Simulation summary

PET-OMat-S (machine-learned potential) predicts that CHf2N2Zr in I4/mmm has a bulk modulus K of 241 GPa.
GGA-PBE gives CO8Si3 in C2 an average C-site bond length (4 nearest neighbors) of 1.399 Å.
GGA-PBEsol predicts that As4Sn3 in P-43m has a bulk modulus K of 43 GPa.
rev-vdW-DF2 predicts that BiFW in P-6m2 (pressure: 1 GPa) has an average volume per atom of 19 Å^3/atom.